Q: What does transition-state theory on rev-vdW-DF2//r2SCAN+rVV10 give for the reaction O-H* + Mo(MeCp)(CO)2(NO) → O-Mo(CO)2(NO)* + MeCpH (Mo(MeCp)(CO)2(NO) = dicarbonyl(methylcyclopentadienyl)(nitrosyl)molybdenum) at a full inhibitor layer of acetylacetone (enol) (bound by Hacac + OH* → C5H7O2* + H2O; 3.6 per nm²) on a-Al₂O₃ slab with 7.2 surface OH per nm² (10 Pa gas pressure, 1.11 nm² cell) (remark: not checked against measurements; a surface atom is drawn up, over an unknown barrier; an unconfirmed saddle; one patch of a glass that a learned potential made; the slab has a lower form; with estimated vibrations)?
A: The log10(net TOF / s⁻¹) at 150 °C, without competing reactions is -29.4, the log10(net TOF / s⁻¹) at 250 °C, without competing reactions is -24.2 and the log10(net TOF / s⁻¹) at 350 °C, without competing reactions is -20.7.

Q: What does transition-state theory on optB88-vdW//r2SCAN+rVV10 give for the reaction [C2H5O]* + Ru(EtCp)2 → EtCp* + [C2H5O]Ru(EtCp) (Ru(EtCp)2 = bis(ethylcyclopentadienyl)ruthenium) at a full inhibitor layer of ethanol (bound by EtOH → C2H5O* + ½ H2; 5.7 per nm²) on pristine Ru(0001) (10 Pa gas pressure, 1.57 nm² cell) (remark: not checked against measurements; from a constrained structure, not a true saddle; the separated products may be too high; the top may be a constrained point on the way into the layer; with estimated vibrations)?
A: The log10(net TOF / s⁻¹) at 150 °C, without competing reactions is -28.1, the log10(net TOF / s⁻¹) at 250 °C, without competing reactions is -22.3 and the log10(net TOF / s⁻¹) at 350 °C, without competing reactions is -18.8.

Task: estimate the transition-state theory on rev-vdW-DF2//r2SCAN+rVV10 result for the reaction C6H15Si* + H2 → C6H16Si + H* at a full inhibitor layer of butyl(dimethylamino)dimethylsilane (bound by SiMe2(nBu)(NMe2) + H* → SiC6H15* + C2H7N; 0.7 per nm²) on methyl-functionalized amorphous SiO₂ (model of SiOCH) with 2.8 Si-CH₃/nm² and 1.4 OH/nm² (10 Pa gas pressure, 1.45 nm² cell) (remark: r2SCAN+rVV10 missed its lab check on layers' densities and losses; one patch of a glass that a learned potential made; the slab may have a lower form).
Answer: log10(net TOF / s⁻¹) at 150 °C, without competing reactions -27.3, log10(net TOF / s⁻¹) at 250 °C, without competing reactions -21.6, log10(net TOF / s⁻¹) at 350 °C, without competing reactions -17.7 and log10(net TOF / s⁻¹) at 450 °C, without competing reactions -14.9

Q: What does transition-state theory on rev-vdW-DF2//r2SCAN+rVV10 give for the reaction RuCpEt(CO)2 → Ru(C5H5)Et(CO)* + CO (RuCpEt(CO)2 = dicarbonyl(cyclopentadienyl)(ethyl)ruthenium) on Si(100)-(2×1), with one H on each dimer atom (1.18 nm² cell, gas at 10 Pa) (remark: this method missed its lab check on sticking probabilities; a lower path may exist; with estimated vibrations)?
A: The log10(net TOF / s⁻¹) at 150 °C, without competing reactions is -21.6, the log10(net TOF / s⁻¹) at 250 °C, without competing reactions is -17.6, the log10(net TOF / s⁻¹) at 350 °C, without competing reactions is -14.8 and the log10(net TOF / s⁻¹) at 450 °C, without competing reactions is -12.8.

Task: estimate the transition-state theory on r2SCAN+rVV10 result for the reaction Ru(EtCp)2 → C14H17Ru* + H* (by C-H scission; Ru(EtCp)2 = bis(ethylcyclopentadienyl)ruthenium) at a full inhibitor layer of methanesulfonic acid (bound by MeSO3H → CH3SO3* + ½ H2; 5.4 per nm²), less one molecule per cell, on pristine Cu(111) (10 Pa gas pressure, 1.48 nm² cell) (remark: not checked against measurements; assumes that the H is carried off; the inhibitors move aside, over an unknown barrier; the reference layer relaxed to a lower form; with estimated vibrations).
Answer: log10(net TOF / s⁻¹) at 150 °C, without competing reactions -10.2, log10(net TOF / s⁻¹) at 250 °C, without competing reactions -8.3 and log10(net TOF / s⁻¹) at 350 °C, without competing reactions -7.0

Task: estimate the transition-state theory on rev-vdW-DF2//r2SCAN+rVV10 result for the reaction MoCl5 → MoCl4* + Cl* at a full inhibitor layer of hexafluoroacetylacetone (enol) (bound by Hhfac → C5HO2F6* + ½ H2; 2.0 per nm²), less one molecule per cell, on pristine W(110) (10 Pa gas pressure, 1.48 nm² cell) (remark: not checked against measurements; from a constrained structure, not a true saddle; with estimated vibrations).
Answer: log10(net TOF / s⁻¹) at 250 °C, without competing reactions 4.1, log10(net TOF / s⁻¹) at 400 °C, without competing reactions 3.9 and log10(net TOF / s⁻¹) at 550 °C, without competing reactions 3.6

Q: What does transition-state theory on optB88-vdW//r2SCAN+rVV10 give for the reaction TiCl4 → TiCl3* + Cl* on disordered RuO₂ layer on Ru(0001), with 3.8 OH per nm² (a model of ruthenium's native oxide) (10 Pa gas pressure, 1.57 nm² cell) (remark: r2SCAN+rVV10 missed its lab check on sticking probabilities; a lower path may exist; a structure isn't fully relaxed; its electronic state is in doubt; one patch of a glass that a learned potential made; the product can fall back, so it assumes a further step that takes 1 s; the reference surface relaxed to a lower form)?
A: The log10(net TOF / s⁻¹) at 150 °C, without competing reactions is -8.0, the log10(net TOF / s⁻¹) at 250 °C, without competing reactions is -6.4, the log10(net TOF / s⁻¹) at 350 °C, without competing reactions is -5.4 and the log10(net TOF / s⁻¹) at 450 °C, without competing reactions is -4.6.

Q: What does transition-state theory on optB88-vdW//r2SCAN+rVV10 give for the reaction N-H* + MoCl5 → N-MoCl4* + HCl at a full inhibitor layer of dichlorodimethylsilane (bound by SiMe2Cl2 + H* → SiC2H6Cl* + HCl; 2.6 per nm²) on amorphous Si3N4 with 4.3 NH2 and 4.3 NH per nm² (1.16 nm² cell, gas at 10 Pa) (remark: not checked against measurements; from a constrained structure, not a true saddle; its edge-sharing tetrahedra may be unusually reactive; its electronic state is in doubt; one patch of a glass that a learned potential made; the slab has a lower form; with estimated vibrations)?
A: The log10(net TOF / s⁻¹) at 250 °C, without competing reactions is -5.3, the log10(net TOF / s⁻¹) at 400 °C, without competing reactions is -4.6 and the log10(net TOF / s⁻¹) at 550 °C, without competing reactions is -4.1.

Task: estimate the transition-state theory on ωB97M-V//r2SCAN+rVV10 result for the reaction [C5H13O2Si]* + Ru(EtCp)2 → EtCp* + [C5H13O2Si]Ru(EtCp)* (Ru(EtCp)2 = bis(ethylcyclopentadienyl)ruthenium) at a full inhibitor layer of trimethoxy(propyl)silane (bound by Si(nPr)(OMe)3 + H* → SiC5H13O2* + CH4O; 2.5 per nm²) on a-HfO₂ slab with 6.7 surface OH per nm² (10 Pa gas pressure, 1.19 nm² cell) (remark: not checked against measurements; from a constrained structure, not a true saddle; one patch of a glass that a learned potential made; the final products' energy is unknown; with estimated vibrations).
Answer: log10(net TOF / s⁻¹) at 150 °C, without competing reactions -49.1, log10(net TOF / s⁻¹) at 250 °C, without competing reactions -40.1 and log10(net TOF / s⁻¹) at 350 °C, without competing reactions -34.0

Q: What does transition-state theory on r2SCAN+rVV10 give for the reaction O-H* + Ru(EtCp)(NC4H4) → O-Ru(EtCp)* + pyrrole (Ru(EtCp)(NC4H4) = (ethylcyclopentadienyl)(pyrrolyl)ruthenium) on TiN(111) capped by 1 ML O in the next-layer N positions, with one in three O bearing H (10 Pa gas pressure, 0.93 nm² cell) (remark: this method missed its lab check on sticking probabilities; a higher saddle may lie on the way; an unconfirmed saddle)?
A: The log10(net TOF / s⁻¹) at 150 °C, without competing reactions is -5.7, the log10(net TOF / s⁻¹) at 250 °C, without competing reactions is -4.2, the log10(net TOF / s⁻¹) at 350 °C, without competing reactions is -3.7 and the log10(net TOF / s⁻¹) at 450 °C, without competing reactions is -3.3.

Q: What does transition-state theory on rev-vdW-DF2//r2SCAN+rVV10 give for the reaction O-H* + HfCp(OMe)3 → O-Hf(OMe)3* + CpH (HfCp(OMe)3 = (cyclopentadienyl)trimethoxohafnium) on monoclinic ZrO₂(-111), hydroxylated (4.5 bridging OH per nm²) (10 Pa gas pressure, 1.33 nm² cell) (remark: this method missed its lab check on sticking probabilities; includes a rearrangement of the surface)?
A: The log10(net TOF / s⁻¹) at 150 °C, without competing reactions is 4.1, the log10(net TOF / s⁻¹) at 250 °C, without competing reactions is 4.1, the log10(net TOF / s⁻¹) at 350 °C, without competing reactions is 4.1 and the log10(net TOF / s⁻¹) at 450 °C, without competing reactions is 4.0.

Q: What does transition-state theory on optB88-vdW//r2SCAN+rVV10 give for the reaction MoO2Cl2 → MoOCl2* + O* at a full inhibitor layer of methanesulfonic acid (bound by MeSO3H → CH3SO3* + ½ H2; 5.9 per nm²) on pristine Mo(110) (10 Pa gas pressure, 1.54 nm² cell) (remark: not checked against measurements; an inhibitor lifts off the surface, over an unknown barrier; from a constrained structure, not a true saddle; includes a rearrangement of the surface; the inhibitors move aside, over an unknown barrier; the product can fall back, so it assumes a further step that takes 1 s; the top may be a constrained point on the way into the layer; with estimated vibrations)?
A: The log10(net TOF / s⁻¹) at 250 °C, without competing reactions is -11.1, the log10(net TOF / s⁻¹) at 400 °C, without competing reactions is -11.9 and the log10(net TOF / s⁻¹) at 550 °C, without competing reactions is -12.3.